Calculated properties

formula & system & functional & remark & result \\
\hline
a 5-atom Ta cluster on Ru(0001) & lowest heaped or upright form & r2SCAN+rVV10 & the program warned about an electronic state & r$_{min}$(Ta-Ta) within the cluster 2.66 angstrom; minimum distance to surface Ru atoms 2.47 angstrom; net atomic charge summed over the cluster, Bader method 2.74 e; net Hirshfeld spin moment of the cluster 0.5 μ_B; adhesion energy relative to the free cluster frozen in its supported geometry (positive = bound) 20.16 eV \\
isolated neutral B–Al atom pair & lowest-energy state found, with respect to the isolated atoms & scalar-relativistic ωB97M-V & not checked against measurements & pair potential V(r) at r = 0.7 Å 75.79 eV; pair potential V(r) at r = 0.8 Å 49.82 eV; pair potential V(r) at r = 0.9 Å 34.34 eV; pair potential V(r) at r = 1 Å 24.32 eV; pair potential V(r) at r = 1.1 Å 16.89 eV; pair potential V(r) at r = 1.2 Å 11.39 eV \\